* bare Cu(111), reaction MoO2Cl2 → MoO2Cl* + Cl* at a full inhibitor layer of acetic acid (bound by AcOH → C2H3O2* + ½ H2; 6.7 per nm²), 1.48 nm² cell: r2SCAN+rVV10 (remark: not checked against measurements; the inhibitors move aside, over an unknown barrier) reaction energy from the separated reactants to the adsorbed products -1.02 eV
* methylated amorphous SiO2 (a model of SiOCH), with 2.8 Si-CH3 and 1.4 OH per nm², reaction O-H* + RuCp2 → O-Ru(C5H5)* + CpH (RuCp2 = bis(cyclopentadienyl)ruthenium), 1.45 nm² cell, gas at 10 Pa: transition-state theory on r2SCAN+rVV10 (remark: this method missed its lab check on sticking probabilities; a lower path may exist; one patch of a glass that a learned potential made; the slab may have a lower form) log10 of the net rate per site in s⁻¹ at 150 °C, ignoring competing reactions -19.6, log10 of the net rate per site in s⁻¹ at 250 °C, ignoring competing reactions -15.1, log10 of the net rate per site in s⁻¹ at 350 °C, ignoring competing reactions -11.9, log10 of the net rate per site in s⁻¹ at 450 °C, ignoring competing reactions -9.8
* free pair of neutral oxygen and potassium atoms, zero of energy at infinitely separated atoms, lowest electronic state obtained: scalar-relativistic PBE0 (remark: not checked against measurements) pair potential V(r) at r = 0.1 Å 11202.9 eV, pair potential V(r) at r = 0.125 Å 7866.3 eV, pair potential V(r) at r = 0.15 Å 5804.5 eV, pair potential V(r) at r = 0.2 Å 3428.8 eV, pair potential V(r) at r = 0.25 Å 2158.1 eV, pair potential V(r) at r = 0.3 Å 1431.2 eV
* bare Ru(0001), O atom (bonded to C; one of 3 alike) of intact adsorbed W(CO)6, coverage 0.99 per nm²: r2SCAN on r2SCAN+rVV10 geometries (remark: at best metastable, as a reacted form is lower; a charge-transfer final state, so the main line may lie higher) Bader charge on O in the core-hole state, including the charge of the hole -0.72 e, gain in QTAIM electron population of the adsorbate due to the core hole (exaggerates the charge transfer) 0.88
* near-interfacial V_O defect with one F atom added, a-HfO2 on a-InGaZn4O7, at a depth of 1.0 Å in amorphous HfO2 from interface 1: HISS (remark: one site in one model; shallow levels aren't counted) stable charge q between the valence and conduction band edges of a-InGaZn4O7 1 e
* fully OH-covered 4H-SiC(0001) with one OH on each top Si site, reaction O-H* + HfCl4 → O-HfCl3* + HCl, 0.98 nm² supercell, gas pressure 10 Pa: transition-state theory on ωB97M-V//r2SCAN+rVV10 (remark: not checked against measurements; on the hexagonally stacked one of this polytype's two terraces; with estimated vibrations) Ea for desorption of the gaseous product (Arrhenius, 250 °C) 0.29 eV, log10 k_des (k_des in s⁻¹) for the gaseous product at 250 °C 11.8
* thermal ALD of Mo on Mo(110) using MoO2F2 and Zn(C2H5)2, doses: 10 Pa for 2 s then 100 Pa for 10 s, with 5 s purges: a mean-field microkinetic model on rev-vdW-DF2 (worse than guessing on published processes) (remark: this model missed its lab check; saturation is unsure, as dense layers rebuild the surface; no growth of Mo, with solid C favoured; that may be false, as this functional puts deposition too far uphill) net GPC (Mo, 100 °C) 0.00 atoms/nm², net GPC (Mo, 200 °C) 0.00 atoms/nm²
* clean Si(100)-p(2×2) with buckled dimers, surface Si atom (bonded to 3 Si, and to I of the adsorbate; 0.4 Å below the adsorbate-free surface's top heavy atom; one of 2 alike) beside reacted SiH2I2 (split into H2ISi (on Si) and I (on Si)), at a coverage of 0.85/nm²: PBEsol ΔSCF on r2SCAN+rVV10 geometries (remark: its lab check passed, but had no case like this; other products may be lower) Si 2p3/2 core-level binding energy (CLBE, from the surface's pre-adsorption vacuum level, aligned to one measured peak) 104.98 eV, XPS chemical shift of Si 2p3/2 from the substrate component 0.64 eV
* AlN with an amorphous structure, reaction Al-N + H2 → Al-H + H-N of one molecule with one Al-N bond, one representative bond of length 1.97 Å between the attacked Al (bound to 4 N) and the departing N (bound to 4 Al, at 89°, 107° and 112° to the bond): transition-state theory on r2SCAN+rVV10 (remark: not checked against measurements; a learned potential made the glass; other bonds change too; may be several orders of magnitude too high; the search is unsure in glasses with a metal; leaves out any barrier to the bond's final parting; no tunnelling or back reaction) common logarithm of the rate constant in s⁻¹ at T = 25 °C, given a molecule neighboring the bond -7.2, decadic logarithm of the rate in s⁻¹, normalised per bond, with the dissolved molecules in equilibrium with 1 bar of gas at 25 °C -36.9
* cubic boron nitride, Zr at the B position, q = +1, n_def = 1 × 10²⁰ cm⁻³, no scattering by free carriers: PBEsol (partly with r2SCAN force constants) + T-matrix and Boltzmann transport (remark: the same calculation in r2SCAN missed its lab check on dopants that give free carriers; the defect's scattering is probably a little low; from a small supercell, whose images affect the defect strongly) drop in κ_lat at T = 300 K 68 %, excess thermal resistivity at 300 K 2.4 m K/kW
* GaAs (F-43m) at a substitutional Se doping level of 8.1×10²⁰ cm⁻³ (As-site dopant fraction x = 3.7%), periodic neutral impurities, r2SCAN lattice of the undoped host, spin-orbit coupling neglected: TASK on r2SCAN geometries (remark: the same calculation in HSE06 missed its lab check) Burstein–Moss shift ΔEBM (undoped host, rigid bands, same electron concentration) 0.763 eV, optical effective mass m*_opt from rigidly filling the undoped host's conduction band with as many electrons 0.214 m_0, rigid-band unscreened plasma energy of the pristine host at equal electron density 2.29 eV
* the gas-phase reaction Ir(CH2CHCH2)(CO)3 → Ir(CO)3 + CH2CHCH2: PBE0-D3(BJ) (remark: not checked against measurements) molar enthalpy of reaction at 298 K 262.4 kJ/mol, reaction entropy at 298 K and 1 bar 196 J/(mol K)
* M-phase (P21/c) HfO2 (110) film with 8 layers of metal ions and vacuum on both sides, with 3 adsorbed HF per face in a 38 Å² surface unit cell: r2SCAN+rVV10 (remark: the same calculation in HSE06 missed its lab check; sensitive to the arrangement of H; the k-mesh can miss a band edge) depth of the bulk valence band maximum below the average of the two surface vacuum levels 8.02 eV
* β-Si3N4(0001) with 6.0 NH2 and 6.0 NH per nm², band of the skeletal bend at CH bonded to two C and Hf (mixed with the skeletal bend at Hf bonded to five C and three N; bend of CH bonded to two C and Hf; the higher in wavenumber of 2 such; 2 modes per cell) at the reacting site after the step N-H* + HfCp(NMe2)3 → N-Hf(C5H5)(NMe2)2* + HNMe2, 1.5 nm² cell: GGA-PBEsol (remark: such values missed their lab check in r2SCAN+rVV10; the product may have lower forms) intensity-weighted harmonic frequency ΣI_iω_i/ΣI_i 829 cm^-1
* O on S's site beside a vacancy of S across the layer in free-standing monolayer 2H-MoS2: r2SCAN+rVV10 (remark: not checked against measurements) neutral formation energy from O2 gas and α-S 1.54 eV
* AlCl2 on the γ-TiAl(110) surface terminated by Al: r2SCAN+rVV10//rev-vdW-DF2 (remark: the same calculation in rev-vdW-DF2 missed its lab check; the slab's lower magnetic state isn't used) ΔEf (vs. Al(s), HCl(g), H2(g)) -3.68 eV